Calculated properties

formula, space group, theory, remark, magnetization M [μB per atom]
ZnAl₂SnO₆, No. 1, r2SCAN+rVV10, -, 0.00
Ag2MgO2, R-3m, r²SCAN, the magnetic order is undecided, 0.03
NiSc₂Se₅, No. 12, r2SCAN+rVV10, -, 0.00
SrAgAl, No. 12, r²SCAN, -, 0.00
Li₅InTe₄, No. 111, r2SCAN+rVV10, -, 0.00
Cr2Mn3, I4/mmm, r2SCAN+rVV10, the magnetic order is undecided, 0.86
PNO₄, No. 4, r2SCAN+rVV10, -, 0.00
ScHf(CN₂)₂N, No. 11, r2SCAN+rVV10, -, 0.00
In₉C₂₀F₁₈, No. 1, r2SCAN+rVV10, -, 0.00
MgCdSi, No. 11, r²SCAN, -, 0.00
Mn₃Co₂Ge₅, No. 12, r²SCAN, -, 0.00
barium tellurite, No. 11, HSE, -, 0.00
Li₃MoO₄(OH), No. 2, r²SCAN, -, 0.00
Ti2SnO4, Pmma, r2SCAN+U+rVV10, the magnetic order is undecided, 0.01
Y9C, R-3m, r²SCAN, -, 0.00
La₂RhSe, No. 166, r²SCAN, -, 0.00